DFT results

crystal; space group; system; method; remark; result
HfTi2SiO8; Cmm2; -; r2SCAN; -; average electron effective mass 1.43 m_0
ScBiTe3; -; sheet; HSE06; doubtful; E_vac − E_CBM 4.60 eV
TiV3; No. 225; substitutional Mg on the Ti site, on 1 of 8 sublattice sites; r2SCAN; -; substitution energy 1.10 eV
Nb2Mo3 (11-20); No. 166; 9.0 Å thick film; HSE06; doubtful: it includes the strain energy of another functional's geometry; γ_surf 2.94 J m-2
Y2Cu2Ge; No. 12; -; PBEsol; -; electronic density of states near the Fermi level (within about 0.4 eV) 0.630 states/eV per atom
NbSeTe; No. 160; isolated sheet, N = 3 layers; LDA; doubtful; electron work function 5.48 eV
CaPtPdGa2; I-4m2; -; HSE06; -; electronic density of states near the Fermi level (within about 0.4 eV) 0.404 states/eV per atom
Ti2Pt3Zn2; No. 166; -; optPBE-vdW; -; formation energy per atom -0.70 eV atom⁻¹
Pb4SSe2Te; P4/mmm; (110) surface, 15.4 Å film; HSE06; doubtful; γ_surf 0.08 J m-2
Y2Sc4As3Te3; P-1; -; r2SCAN; -; average distance between Y and its 6 nearest neighbours 2.952 Å
Cd3STe2; No. 156; -; r2SCAN; -; "lattice constant a 4.475 Å; c lattice constant 21.99 Å"
Ti5VRh6 (001); No. 71; 6.0 Å thick film; PBEsol; -; electronic density of states near the Fermi level (within about 0.2 eV) 0.968 states/eV per atom
Hf3Pd2NiGaAl2 (010); No. 38; 6.1 Å thick film; r2SCAN; -; calculated energy gap 0.00 eV
Hf4Se5Te3; Pm; sheet, 1 layer; TM; doubtful: the gap is so narrow that the bands may be crossed or inverted; calculated energy gap 0.07 eV
MnNi2Ga3 (110); No. 123; 7.7 Å thick film; r2SCAN; -; electron work function 4.65 eV
NbAu4 (0001); No. 166; 11.9 Å thick film; PBEsol; -; electronic density of states near the Fermi level (within about 0.2 eV) 0.496 states/eV per atom
Cs3RbK2Bi2; No. 156; neutral vacant K site (9-fold site), 32 atoms/cell; r2SCAN; -; electronic density of states near the Fermi level (within about 0.4 eV) 1.106 states/eV per atom
Ti2VO6; No. 136; neutral vacant vanadium site, supercell size: 36 atoms, reference: pure elements; GAM; doubtful: it includes the strain energy of another functional's geometry; defect formation enthalpy ΔH_f 6.52 eV
BaRhBiO6; No. 149; neutral O self-interstitial, 27 atoms/cell; r2SCAN; -; "net μ_spin per cell 6 μB; maximum spin magnetic moment on a single atom 0.962 μB"
Rb2NaHgF6; No. 87; -; PBEsol; -; "c33 48.14 GPa; c44 9.02 GPa; Hill-averaged Poisson ratio 0.399; polycrystalline P-wave velocity 3.117 km/s; speed of sound (shear waves, polycrystal) 1.277 km/s; Debye temperature from elastic constants 167.4 K"
Mg2PdAu8; No. 12; -; EAM (force field); -; bulk modulus 134 GPa
TiCuAl6; No. 65; neutral vacant Ti site, supercell size: 32 atoms, reference: pure elements; PBEsol; -; defect formation enthalpy ΔH_f 2.48 eV
Sc2Ge2Se5; No. 8; -; PBEsol; -; V/N 22.8 Å³/atom
Ta3NbTi2C6; No. 156; neutral vacant C site (site 2 of 6), supercell size: 48 atoms, reference: pure elements; PBEsol; -; defect formation enthalpy ΔH_f 0.60 eV